{"compound": "LaScAl2", "space_group": "#123", "system": "(110)-oriented surface, 12.5-Å-thick slab", "method": "r²SCAN", "avg. NN distance r_NN [angstrom]": 2.991, "slab thickness d between the centres of the outermost atoms [angstrom]": 10.59, "shortest nearest-neighbor distance [angstrom]": 2.869}
{"compound": "CaIn3Bi2", "space_group": "#15", "system": "(100)-oriented surface, 10.6-Å-thick slab", "method": "r²SCAN", "avg. NN distance r_NN [angstrom]": 3.116, "slab thickness d between the centres of the outermost atoms [angstrom]": 8.889, "shortest nearest-neighbor distance [angstrom]": 3.039}
{"compound": "PbFe2HfO6", "space_group": "#31", "system": "(010)-oriented surface, 11.1-Å-thick slab", "method": "HSE06", "remark": "not the ground state", "avg. NN distance r_NN [angstrom]": 2.022, "slab thickness d between the centres of the outermost atoms [angstrom]": 10.04, "shortest nearest-neighbor distance [angstrom]": 1.877}
{"compound": "α-WB", "space_group": "I41/amd", "system": "(100) surface, 7.8 Å film", "method": "r²SCAN", "avg. NN distance r_NN [angstrom]": 2.061, "slab thickness d between the centres of the outermost atoms [angstrom]": 6.308, "shortest nearest-neighbor distance [angstrom]": 1.816}
{"compound": "TaWMo4Al2", "space_group": "#166", "system": "(11-20)-oriented surface, 6.6-Å-thick slab", "method": "r²SCAN", "avg. NN distance r_NN [angstrom]": 2.672, "slab thickness d between the centres of the outermost atoms [angstrom]": 4.570, "shortest nearest-neighbor distance [angstrom]": 2.591}
{"compound": "Pb2O3", "space_group": "#14", "system": "(001)-oriented surface, 7.2-Å-thick slab", "method": "r²SCAN", "avg. NN distance r_NN [angstrom]": 2.123, "slab thickness d between the centres of the outermost atoms [angstrom]": 6.297, "shortest nearest-neighbor distance [angstrom]": 2.011}
{"compound": "CsO3", "space_group": "#14", "system": "(100)-oriented surface, 11.6-Å-thick slab", "method": "PBEsol", "avg. NN distance r_NN [angstrom]": 1.766, "slab thickness d between the centres of the outermost atoms [angstrom]": 8.978, "shortest nearest-neighbor distance [angstrom]": 1.335}
{"compound": "PtS2", "space_group": "#61", "system": "2D form, 1L", "method": "r2SCAN+rVV10", "avg. NN distance r_NN [angstrom]": 2.183, "separation of the outermost nuclei along the surface normal [angstrom]": 1.297, "a [angstrom]": 5.406, "lattice parameter b [angstrom]": 5.504}
{"compound": "ZrTa2WC4", "space_group": "#119", "system": "(100)-oriented surface, 6.7-Å-thick slab", "method": "r²SCAN", "avg. NN distance r_NN [angstrom]": 2.140, "slab thickness d between the centres of the outermost atoms [angstrom]": 4.702, "shortest nearest-neighbor distance [angstrom]": 2.006}
{"compound": "RhNi4Cu4", "space_group": "I4/mmm", "system": "(110) surface, 10.7 Å film", "method": "r²SCAN", "avg. NN distance r_NN [angstrom]": 2.467, "slab thickness d between the centres of the outermost atoms [angstrom]": 8.865, "shortest nearest-neighbor distance [angstrom]": 2.440}
{"compound": "BaAgCrTe3", "space_group": "#11", "system": "(001)-oriented surface, 9.5-Å-thick slab", "method": "PBEsol", "avg. NN distance r_NN [angstrom]": 2.838, "slab thickness d between the centres of the outermost atoms [angstrom]": 7.385, "shortest nearest-neighbor distance [angstrom]": 2.678}
{"compound": "La3ZnN", "space_group": "#167", "system": "(11-20)-oriented surface, 7.0-Å-thick slab", "method": "r²SCAN", "avg. NN distance r_NN [angstrom]": 2.529, "slab thickness d between the centres of the outermost atoms [angstrom]": 5.800, "shortest nearest-neighbor distance [angstrom]": 2.209}
{"compound": "Zr2MoGe6", "space_group": "#21", "system": "(001)-oriented surface, 6.9-Å-thick slab", "method": "r²SCAN", "avg. NN distance r_NN [angstrom]": 2.691, "slab thickness d between the centres of the outermost atoms [angstrom]": 4.588, "shortest nearest-neighbor distance [angstrom]": 2.662}
{"compound": "SrNi2Ga2", "space_group": "P4/nmm", "system": "(100) surface, 8.4 Å film", "method": "r²SCAN", "avg. NN distance r_NN [angstrom]": 2.493, "slab thickness d between the centres of the outermost atoms [angstrom]": 6.530, "shortest nearest-neighbor distance [angstrom]": 2.295}
{"compound": "MnCo3Ga2", "space_group": "Cmmm", "system": "(010) surface, 17.8 Å film", "method": "PBEsol", "avg. NN distance r_NN [angstrom]": 2.411, "slab thickness d between the centres of the outermost atoms [angstrom]": 15.96, "shortest nearest-neighbor distance [angstrom]": 2.352}
{"compound": "ZrTiO4", "space_group": "P21", "system": "(001) surface, 5.1 Å film", "method": "r²SCAN", "avg. NN distance r_NN [angstrom]": 1.886, "slab thickness d between the centres of the outermost atoms [angstrom]": 4.343, "shortest nearest-neighbor distance [angstrom]": 1.860}